DFT results

triclinic C20H20N2O8Zn (space group P-1) by r2SCAN+rVV10 => elastic stiffness C44 18.5 GPa, elastic stiffness C55 11.8 GPa, elastic stiffness C66 7.9 GPa, elastic stiffness C14 2.4 GPa, elastic stiffness C15 -0.8 GPa, elastic stiffness C16 0.3 GPa
monoclinic AlFe2Pt8 (space group C2/m) by r²SCAN => ΔH_f -0.39 eV atom⁻¹
monoclinic Co3Li2MnO8 (space group C2/m) by r2SCAN+U => ΔH_f -1.61 eV atom⁻¹
monoclinic BiCl6Er (space group C2) by r2SCAN+rVV10 => ΔH_f -1.95 eV atom⁻¹